{"formula": "Mn₅FePt₂Ni₈", "sg": "P-1", "case": "-3% biaxial strain in the (001) plane", "xc": "SevenNet-l3i5 (machine-learned potential)", "volume [Å3/atom]": 12}
{"formula": "Cd₅Hg₂Se₇", "sg": "R3m", "xc": "PBEsol", "volume [Å3/atom]": 28}